Simulation summary

vanadium chromium sulfide (V2CrS6) in P-1, In at the Cr position, 1 in 4 by PBEsol+DMFT => largest screened d-shell local moment in the paramagnetic phase 2.688 μ_B, largest equal-time local magnetic moment of any d shell 3.032 μ_B
Sr-Ga-Al compound SrGa3Al4 in P4/mmm, Si at the Al position, 1 in 16 by HSE06 => N(E) within ~0.4 eV of EF 0.227 states/eV per atom